First-principles data

| Formula | Space group | System | Functional | Remark | Result |
|---|---|---|---|---|---|
| MoAg | Cmmm | +2% (100) biaxial strain | GGA-PBEsol | - | density of states within about 0.2 eV of the Fermi energy 0.709 states/eV per atom; average electron speed at the Fermi level 5.471 10⁵ m/s |
| CdSiN₂ | P6̄m2 | - | DFT-LDA | - | density of states within about 0.2 eV of the Fermi energy 0.387 states/eV per atom; average electron speed at the Fermi level 4.456 10⁵ m/s |
| PtNiSi₂ | Pmn2₁ | 6 GPa | GGA-PBE | - | density of states within about 0.2 eV of the Fermi energy 0.285 states/eV per atom |
| ordered Al₀.₅Ga₁.₅NSb | Cm | - | rev-vdW-DF2 | - | density of states within about 0.2 eV of the Fermi energy 0.205 states/eV per atom |
| FeCoB2 | Amm2 | -1% uniaxial strain along [100] | DFT-LDA | - | density of states within about 0.2 eV of the Fermi energy 0.655 states/eV per atom; average electron speed at the Fermi level 2.066 10⁵ m/s; spin polarization P close to the Fermi level -33.95 %; highest spin magnetic moment among all atomic sites 0.890 Bohr magnetons |
| ZnSnN₂ | P3m1 | keeping the MnSnN₂ lattice | rev-vdW-DF2 | - | density of states within about 0.2 eV of the Fermi energy 0.124 states/eV per atom |
| Ti2NbTaSi4 | Pmmm | +1.6% biaxial strain in the (010) plane | rSCAN | - | density of states within about 0.2 eV of the Fermi energy 0.485 states/eV per atom |
| AuInSe₂ | I4/mcm | - | LDA (VWN) | doubtful | density of states within about 0.2 eV of the Fermi energy 0.218 states/eV per atom |
| Ba₂CuMoSe₆ | I4/m | - | r2SCAN+rVV10 | doubtful: the average over energy may be far from the value at the Fermi level itself, and can even change the other way | density of states within about 0.2 eV of the Fermi energy 0.444 states/eV per atom |
| ZrW₃TiC₅ | R3m | -1.2% (0001) biaxial strain | r²SCAN | - | density of states within about 0.2 eV of the Fermi energy 0.424 states/eV per atom |
| Al₂B₂N₃Sb | R3m | - | PBE+D3 | - | density of states within about 0.2 eV of the Fermi energy 0.106 states/eV per atom |
| Cu₂Ag₅In₃ | Pm | 6 GPa | PBE+D3 | - | density of states within about 0.2 eV of the Fermi energy 0.310 states/eV per atom |
| Ni₃Zn₄ | C2/m | - | revPBE | - | density of states within about 0.2 eV of the Fermi energy 0.522 states/eV per atom |
| TiW₂B₆ | R3̄m | - | r²SCAN | - | density of states within about 0.2 eV of the Fermi energy 0.382 states/eV per atom |
| Hf₂Zr₂AuCu | C2/m | -3% (010) biaxial strain | GGA-PBEsol | - | density of states within about 0.2 eV of the Fermi energy 0.576 states/eV per atom; strain energy 21.94 meV per atom; average in-plane normal stress (+ tensile, − compressive) -6.080 GPa |
| NiCdO₄ | Amm2 | - | GGA-PBEsol | - | density of states within about 0.2 eV of the Fermi energy 0.487 states/eV per atom; spin polarization P close to the Fermi level -9.89 %; highest spin magnetic moment among all atomic sites 0.084 Bohr magnetons |